Computed values

| Compound | Symmetry | Theory | Result |
|---|---|---|---|
| Ti3Co | Cmcm | DFT-r2SCAN | maximum integrated spin magnetization within an atomic sphere 0.59 Bohr magnetons |
| AuYSe2 | Ima2 | DFT-r2SCAN | B/G ratio 1.96; longitudinal wave speed cL 3.36 km s⁻¹; vt 1.85 km s⁻¹; Debye-averaged speed of sound 2.06 km s⁻¹; characteristic Debye temperature Θ 213 K; minimum phonon thermal conductivity 0.47 W/(m K) |
| PuBi2Tl3Se6 | C2/m | r2SCAN+rVV10 shifted to the HSE06 gap | computed E_onset − Eg 0.82 eV; photon energy hν at the 10 per micron onset of direct absorption 2.56 eV; direct optical absorption coefficient α at λ = 589 nm 1.8 per μm; maximum theoretical PV efficiency for a 0.5-micrometer-thick absorber (direct absorption only) 10.8 % |
| Ag2SrBaO4 | I4/mmm | DFT-r2SCAN | magnitude of CQ(O) 9.95 MHz; frequency of the uppermost O NQR line 2.95 MHz |